DFT results

At the PBEsol on r2SCAN geometries level, one impact of a neutral 15 eV Ar atom on (2×1)-reconstructed silicon (100) surface with one chlorine atom bonded to each dimer atom (incident along the normal, aimed at a point 0.1 Å from the middle of the widest gap between the top atoms, on a line that passes 1.90 Å from Si 1.2 Å below the top and 0.15 Å from Si 2.5 Å below the top, slab at 0 K) (remark: not checked against measurements; one trajectory, not a mean) shows a lasting change in total energy on going from the undisturbed target and free incident particle to the relaxed target plus any departed particles at rest of 4.44 eV.